Computed values

Calculations on the oxidative addition (OA) saddle point of the gas-phase reaction RhCl3 + PH3 → RhH(PH2)Cl3 (singlet path) with ωB97X-D3(BJ) (remark: spin-contaminated) yield a P-H distance (breaking bond) of 1.55 Å, a P-H Mayer bond order (breaking bond) of 0.62, a Rh-P distance (forming bond) of 2.34 Å, a Rh-P Mayer bond order (forming bond) of 0.69, a Rh-H distance (forming bond) of 1.73 Å and a Rh-H Mayer bond order (forming bond) of 0.34.